DFT results

Compound & Space group & Case & Method & Remark & Result \\
\hline
Bi2 Ge1 Te4 & - & neutral vacant Bi site (site 1 of 2) in a sheet, +1% in-plane biaxial strain, 28-atom supercell & DFT (r2SCAN) & doubtful & workfunction 5.5 eV \\
zinc-blende CdTe & F-43m, No. 216 & (110) face, film thickness 11.5 Å & DFT (PBEsol) & - & surface formation energy 0.3 J m⁻² \\
Al1 As1 B2 P2 & P3m1, No. 156 & (11-20) face, film thickness 10.0 Å & DFT (PBEsol) & - & workfunction 4.6 eV \\
palladium thallium arsenide Pd$_{5}$TlAs & P4/mmm, No. 123 & neutral vacant Tl site, pure-element reservoirs, 28-atom supercell & DFT (PBEsol) & - & defect formation energy 2.7 eV \\
B4 N3 P1 & R-3m, No. 166 & - & PET-MAD-S 1.6+D3(BJ) (machine-learned potential) & - & wavenumber of the lowest-lying optical phonon at the Brillouin zone centre (negative if imaginary) 50.32 1/cm \\
Ag2 Ba2 C1 S1 & P-6m2, No. 187 & neutral Li interstitial, supercell of 24 atoms & DFT (PBEsol) & - & largest displacement magnitude among host-lattice atoms 0.225 Å \\
Ge1 O8 Pb2 Si1 & Pmmm, No. 47 & - & LAK & doubtful: it includes the strain energy of another functional's geometry & formation energy per atom -1.4 eV/atom \\
D019 MgCd3 & P63/mmc & - & DFT (PBE) & - & D(E) averaged from about 0.2 eV below to about 0.2 eV above E$_{F}$ 0.323 states/eV per atom \\